First-principles data

Cu3Au-type Cu₃Pt | r²SCAN | ωp: 6.76 eV | rms Fermi velocity ⟨v_F²⟩^(1/2): 7.42 ×10⁵ m/s | product of resistivity and mean free path: 8.90 ×10⁻¹⁶ Ω m²